formula & space group & theory & elongation of the Wulff shape & Wulff shape flatness & dominant facet family's share of the equilibrium crystal shape (ECS) area [%] & Wulff-averaged surface energy [J m⁻²] & ΔE_f (5 nm particle) [eV per atom] & sphericity (Wulff construction) \\
\hline
CsCu2In9 & P6/mmm & r2SCAN+rVV10 & 1.08 & 1 & 41 & 0.52 & 0.010 & 0.95 \\